DFT results

Task: estimate the DFT (PBEsol) result for V₅CrFe₄ (P4/mmm, #123).
Answer: formation energy -0.17 eV/atom

Q: What does SOGGA give for HfSSe (P2) (remark: doubtful: it includes the strain energy of another functional's geometry)?
A: The formation energy is -0.99 eV/atom.

Q: What does optB88-vdW give for ordered MoTe₁.₂₅S₀.₇₅ (Cm, #8) (remark: doubtful: it includes the strain energy of another functional's geometry)?
A: The formation energy is -0.49 eV/atom.

Q: What does DFT (LDA) give for BiVO₄ (Cmcm, #63) (remark: doubtful: it includes the strain energy of another functional's geometry)?
A: The formation energy is -2.17 eV/atom.

Task: estimate the DFT (r2SCAN) result for Sr₄CuAuBi₂ (P4/mmm, #123).
Answer: formation energy -0.77 eV/atom

Q: What does DFT (r2SCAN) give for FeCo3Si2 (Cm) (Cm order with 38% unlike pairs) (remark: doubtful: the cell isn't fully relaxed)?
A: The formation energy is -0.34 eV/atom.

Task: estimate the hybrid DFT (HSE06) result for Ti₄Mo (R3̄m, #166).
Answer: formation energy -0.01 eV/atom

Task: estimate the RPA@r2SCAN result for ordered Al₀.₅Ga₀.₅ (R3̄m, #166).
Answer: formation energy 0.05 eV/atom

Task: estimate the r2SCAN+SOC result for Ti3Au3Zn3Al2Ga (P-1) (P-1 order with 44% unlike pairs) (remark: doubtful: it includes the strain energy of another functional's geometry).
Answer: formation energy -0.42 eV/atom

Task: estimate the LAK result for ordered Sn₀.₂₅Ge₀.₁₂₅Si₀.₆₂₅ (Cmm2, #35) (remark: doubtful: it includes the strain energy of another functional's geometry).
Answer: formation energy 0.16 eV/atom

Q: What does DFT (PBEsol) give for In₂Ga₂Se₃S (Fmm2, #42)?
A: The formation energy is -0.48 eV/atom.

Task: estimate the DFT (PBEsol) result for Cu₃SeF₈ (C222, #21).
Answer: formation energy -1.32 eV/atom

Task: estimate the DFT (r2SCAN) result for Ca4AgGeN2 (Amm2).
Answer: formation energy -0.76 eV/atom

Q: What does hybrid DFT (HSE06) give for La₂MnZnAs₂O₂ (P4̄m2, #115) (remark: doubtful: it includes the strain energy of another functional's geometry)?
A: The formation energy is -2.10 eV/atom.

Task: estimate the WC result for TaCoSi (F-43m).
Answer: formation energy -0.69 eV/atom

Q: What does DFT (r2SCAN) give for Hf₃SnO₈ (Cmmm, #65)?
A: The formation energy is -3.18 eV/atom.

Task: estimate the WC result for MnCo₄Ni₄ (I4/mmm, #139) (remark: doubtful: it includes the strain energy of another functional's geometry).
Answer: formation energy 0.01 eV/atom

Q: What does LAK give for MgCdZn2S4 (R3m) (remark: doubtful: it includes the strain energy of another functional's geometry)?
A: The formation energy is -1.19 eV/atom.

Q: What does PET-OMAD-S (machine-learned potential) give for Cu₂CdSnSe₃Te (Amm2, #38)?
A: The formation energy is -0.28 eV/atom.

Task: estimate the DFT (PBEsol) result for Ba5Sb2OSe (P4/mmm).
Answer: formation energy -1.60 eV/atom

Task: estimate the SevenNet-0 (machine-learned potential) result for CoRu₂Pd₃ (R32, #155).
Answer: formation energy 0.21 eV/atom

Task: estimate the hybrid DFT (HSE06) result for CdBe₂HgSe₄ (I4̄2m, #121).
Answer: formation energy -0.65 eV/atom

Task: estimate the hybrid DFT (HSE06) result for Ti₄N₅ (C2/m, #12).
Answer: formation energy -1.65 eV/atom

Task: estimate the DFT (PBEsol) result for MgInSnP (P4mm, #99).
Answer: formation energy -0.09 eV/atom

Q: What does PET-OMat-S (machine-learned potential) give for BeHgZn₃Se₅ (C222, #21) (C2 order with 40% unlike pairs)?
A: The formation energy is -0.59 eV/atom.

Task: estimate the hybrid DFT (HSE06) result for YFe (P6₃/mmc, #194).
Answer: formation energy 0.65 eV/atom

Task: estimate the DFT (r2SCAN) result for SrFeRhAs₂ (C2, #5).
Answer: formation energy -0.68 eV/atom

Q: What does DFT (PBEsol) give for SnHfGe₂ (Pmc2₁, #26)?
A: The formation energy is 0.03 eV/atom.

Task: estimate the DFT (LDA) result for BaTaIrO₆ (P312, #149) (remark: doubtful: it includes the strain energy of another functional's geometry).
Answer: formation energy -2.35 eV/atom

Q: What does MS2 give for Ba₂SrIn₃Ge₃H₃ (R3, #146) (remark: doubtful: it includes the strain energy of another functional's geometry)?
A: The formation energy is -0.48 eV/atom.

Q: What does DFT (LDA) give for CsBiS₂ (R3m, #160)?
A: The formation energy is -0.90 eV/atom.

Task: estimate the AM05 result for Cs₂CdTiO₄ (I4̄, #82).
Answer: formation energy -2.16 eV/atom